Task: estimate the DFT (r2SCAN) result for intermetallic Ca4Ag2Zn (space group R-3m).
Answer: 400–700 nm absorption cross section per volume of a sphere in water in the small-particle limit 49 μm²/μm³ and 700–1350 nm absorption cross section per volume of a sphere in water in the small-particle limit 4.2 μm²/μm³

Task: estimate the DFT (r2SCAN) result for the calcium palladium tin phosphide Ca3Pd4Sn2P2 (space group P-3m1) (remark: metallic, and in good metals electrons carry most of the heat).
Answer: K/G 2.35, speed of sound (longitudinal) 4.47 km s⁻¹, shear-wave speed cs 2.33 km s⁻¹, average speed of sound 2.60 km s⁻¹, Debye temperature TD 284 K and minimum lattice thermal conductivity 0.68 W/(m·K)

Q: What does r2SCAN+rVV10 give for the zinc scandium indium telluride ZnScInTe3 (space group P21/m)?
A: The ΔHf is -0.79 eV atom⁻¹.

Task: estimate the DFT (r2SCAN) result for intermetallic CaY3Au4 (space group R-3m).
Answer: rigidity modulus 30.0 GPa, elastic modulus 80.2 GPa, Poisson's ratio ν 0.34, theoretical density 9.84 g/cm³, bulk modulus −V(∂P/∂V) 83.1 GPa and elastic anisotropy (universal index) 0.01